Simulation summary

crystal, case, theory, remark, result
AlH2Br surface species on an Al3Ti(110) slab with aluminum termination, -, r2SCAN+rVV10//rev-vdW-DF2, the same calculation in rev-vdW-DF2 missed its lab check, "adsorption energy (negative if bound) -2.20 eV; formation energy (against Al(s), HBr(g) and H2(g)) -2.30 eV"
"C2H4 adsorbed on hydroxylated hexagonal La2O3(0001), with 10.0 OH per nm²", "coverage 0.83 per nm², intact", RPBE-D3//r2SCAN+rVV10, "not checked against measurements; one of several forms of this termination; the surface is metastable, as it has a lower form", adsorption energy (negative if bound) -0.37 eV
H2O2 adsorbed on amorphous SiO2 with 4.1 Si-CH3 per nm², "coverage 0.69 per nm², intact", ωB97M-V//r2SCAN+rVV10, "not checked against measurements; one small patch, and a learned potential made the glass; at best metastable, as a reacted form is lower in r2SCAN+rVV10", adsorption energy (negative if bound) -0.54 eV
"HCl adsorbed on fluorinated bixbyite In2O3(111), with 3.4 bridging F per nm²", "coverage 0.56 per nm², intact", r2SCAN+rVV10, "not checked against measurements; at best metastable, as a reacted form is lower in r2SCAN+rVV10", adsorption energy (negative if bound) -0.25 eV
GaCl3 precursor or reactant on an unpassivated β-Ga2O3(010) surface, "non-dissociative adsorption, θ = 0.73 nm⁻²", ωB97M-V//r2SCAN+rVV10, "not checked against measurements; counts from the monomer, though the vapour can be largely dimers; the surface is metastable, as it has a lower form; at best metastable, as a reacted form is lower in r2SCAN+rVV10", adsorption energy (negative if bound) -2.86 eV
AlBrCl2 surface species on an Al3Ta(110) slab with aluminum termination, -, RPBE//rev-vdW-DF2, the same calculation in rev-vdW-DF2 missed its lab check, "adsorption energy (negative if bound) -1.47 eV; formation energy (against Al(s), HBr(g), HCl(g) and H2(g)) -4.36 eV"
cyclo-C(CHCH3)CHCHCHCH_ads at the Mo(110) surface, -, r2SCAN+rVV10//rev-vdW-DF2, the same calculation in rev-vdW-DF2 missed its lab check, adsorption energy (negative if bound) -4.12 eV; formation energy (against CH4(g) and H2(g)) 5.22 eV
atomic O adsorbed on bare α-Al2O3(1-102), coverage 0.82 per nm², r2SCAN+rVV10, not checked against measurements, adsorption energy (negative if bound) -1.79 eV; adsorption energy (against half a free O2 molecule) 1.05 eV
BuSH adsorbed on bare Ru(0001), "non-dissociative adsorption, θ = 0.99 nm⁻²", vdW-DF2, "the same calculation in r2SCAN+rVV10 missed its lab check; at best metastable, as a reacted form is lower in r2SCAN+rVV10", adsorption energy (negative if bound) -1.03 eV
"RuCp2 adsorbed on Si(100)-(2×1), with one OH and one H on each dimer, and every OH on the same side of the row", "non-dissociative adsorption, θ = 0.85 nm⁻²", RPA@PBEsol//r2SCAN+rVV10, not checked against measurements, adsorption energy (negative if bound) -0.63 eV
"atomic N adsorbed on chlorinated rutile TiO2(110), with 2.6 terminal Cl and 2.6 bridging Cl per nm²", adsorbate surface density 0.87 × 10¹⁸ m⁻², r2SCAN+rVV10, "not checked against measurements; depends on the slab's thickness; at best metastable, as a reacted form is lower in r2SCAN+rVV10; a bond of the surface opens", adsorption energy (negative if bound) -1.39 eV; adsorption energy (against half a free N2 molecule) 3.41 eV
cyclic CH(SiCl3)CHCHCHCH adsorbed on Si-terminated CoSi2(111), -, RPBE//rev-vdW-DF2, the same calculation in rev-vdW-DF2 missed its lab check, "adsorption energy (negative if bound) 0.38 eV; formation energy (against HCl(g), SiH4(g), CH4(g) and H2(g)) 4.89 eV"